the CH2C/Ir(100) adsorption system was studied in RPBE//rev-vdW-DF2 (remark: the same calculation in rev-vdW-DF2 missed its lab check), where its formation energy (against CH4(g) and H2(g)) equals 2.07 eV.